Task: estimate the r2SCAN result for HfGe<sub>2</sub>/β-Ga<sub>2</sub>O<sub>3</sub>(-201).
Answer: interface energy E<sub>int</sub> -2.11 J/m²